Computed values

Task: estimate the r2SCAN result for triclinic Bi7O24ScTi6 [#1].
Answer: conduction-band density-of-states effective mass 1.7 m_0, Nc at 300 K 5.4e+19 cm⁻³, energy of the next conduction band above the lowest one 0.36 eV, effective mass of a hole (m*h) 5.9 m_0, mdh* 6.7 m_0 and VB effective density of states at 300 K 4.3e+20 cm⁻³

Task: estimate the r2SCAN result for orthorhombic AlGa2Ge2RuSc3 [#38].
Answer: elastic shear modulus 72.8 GPa, E-modulus 179 GPa, Poisson's ratio 0.23, calculated density 5.82 g cm⁻³, bulk modulus 109 GPa and universal anisotropic index 0.18

Task: estimate the r2SCAN result for La4Pt3 [R-3c].
Answer: calculated band gap Eg 0.00 eV

Task: estimate the r2SCAN+rVV10 result for orthorhombic La5Si2Te2 [#64].
Answer: mean Bader basin volume V_Bader of La 25.4 Å^3, mean Bader basin volume V_Bader of Si 30.1 Å^3 and mean Bader basin volume V_Bader of Te 40.8 Å^3

Task: estimate the r2SCAN+rVV10 result for rhombohedral Bi3Rb3Te8U [#166].
Answer: U 5f electron count per atom (filled states) 2.9, occupied U 5f band centre relative to the VBM -0.43 eV, Te 5s electron count per atom (filled states) 1.8, occupied Te 5s band centre relative to the VBM -10.21 eV, Te 5p electron count per atom (filled states) 4.6 and occupied Te 5p band centre relative to the VBM -1.69 eV

Task: estimate the r2SCAN+rVV10 result for monoclinic Br6Cd2HgIn2 [#10].
Answer: average Bader charge of Hg -0.01 e, average Bader charge of Cd 1.09 e, average Bader charge of In 0.70 e and average Bader charge of Br -0.59 e

Q: What does r2SCAN give for orthorhombic BaNi2Si [#59]?
A: The formation energy is -0.47 eV atom⁻¹.

Q: What does r2SCAN give for Zr6C2N [P-31m]?
A: The electronic DOS at the Fermi energy is 0.68 per eV per atom.

Task: estimate the r2SCAN+U+rVV10 result for rhombohedral Br4HgMn [#166].
Answer: average on-site plus induced spin moment μs per Mn 5 μ_B

Task: estimate the r2SCAN result for orthorhombic Ir2TaZr [#38].
Answer: elastic stiffness constant C44 22.1 GPa, elastic stiffness constant C55 104 GPa and elastic stiffness constant C66 124 GPa

Task: estimate the r2SCAN result for Mn3As2 [C2/m].
Answer: maximum sphere-projected spin moment 4.09 μ_B

Task: estimate the r2SCAN+rVV10 result for triclinic C11H13N5O5 [#1].
Answer: conduction-band density-of-states effective mass 5.4 m_0, Nc at 300 K 3.2e+20 cm⁻³, energy of the next conduction band above the lowest one 0.26 eV, effective mass of a hole (m*h) 5.3 m_0, mdh* 4.9 m_0 and VB effective density of states at 300 K 2.7e+20 cm⁻³